## α-Al2O3 (R-3c), Ga on Al's site next to a vacancy of Al, charge -2, spin 1/2, about C1 symmetry, nucleus: Al with 6 O at 1.86 to 1.94 Å, 1.89 Å from the atom with the most spin
r2SCAN on HSE06 geometries results
²⁷Al nuclear quadrupole coupling constant (NQCC): -3.10 MHz
Voronoi spin population of the atom: -0.005 electrons